## (CH3)3CNH2 adsorbed on the Mo(110) surface precovered with 10.7 × 10^14 O atoms/cm², 1.12 nm² cell
rev-vdW-DF2 results
remark: the layer has a lower arrangement that the search missed
net adsorbate charge (Bader partitioning of the electron density): 0.17 e
adsorption-induced work function change: -1.16 eV
highest harmonic vibrational frequency of the adsorbate: 3332 cm^-1

## Ir(C2H4)2(acac) adsorbed on Ir(111) precovered with 6.2 CH3 per nm², 1.61 nm² cell, acac: acetylacetonate
rev-vdW-DF2 results
net adsorbate charge (Bader partitioning of the electron density): 0.09 e
adsorption-induced work function change: -0.28 eV
highest harmonic vibrational frequency of the adsorbate: 3107 cm^-1

## H2(ad) on a Ru(10-15) slab preloaded with 2.4 acac ligands per nm², 1.69 nm² cell, acac: acetylacetonate
rev-vdW-DF2 results
remark: it may split as it lands
net adsorbate charge (Bader partitioning of the electron density): 0.00 e
adsorption-induced work function change: 0.12 eV
highest harmonic vibrational frequency of the adsorbate: 2546 cm^-1

## I(ads) on Rh(111) predosed with I to 5.0 atoms per nm², 1.01 nm² cell
rev-vdW-DF2 results
net adsorbate charge (Bader partitioning of the electron density): -0.02 e
adsorption-induced work function change: 0.18 eV
highest harmonic vibrational frequency of the adsorbate: 126 cm^-1